Calculated properties

hexagonal Al<sub>4</sub>Ag in P6<sub>3</sub>/mmc; r2SCAN+rVV10, from the Fermi surface; average plasma frequency 7.94 eV